Calculated properties

## Ba2Y3S6 in C2/m
r2SCAN+rVV10 results
calculated E_gap: 0.0 eV

## K3La2YS6 in C2/m
HSE06 hybrid DFT results
calculated E_gap: 3.4 eV

## Cs6HfS4 in P6_3mc
r2SCAN+rVV10 results
calculated E_gap: 0.0 eV

## Rb2(O2)(OH) in Fmmm
HSE06 hybrid DFT results
calculated E_gap: 2.5 eV